DFT results

According to ωB97X-D3(BJ), gaseous InCl2(iPr-amd) (name: dichloro(N,N'-diisopropylacetamidinato)indium) has an In partial atomic charge (Hirshfeld) of 0.57 e, a Hirshfeld charge on each Cl atom of -0.29 e and a Hirshfeld partial charge of the N,N'-diisopropylacetamidinate (amd) ligand of 0.02 e.